Simulation summary

ordered Si0.375Ge0.625 in #215, -0.5% biaxial strain in the (001) plane
functional: GFN1-xTB (tight binding)
lowest optical phonon at the zone centre (negative if imaginary): 68.44 cm⁻¹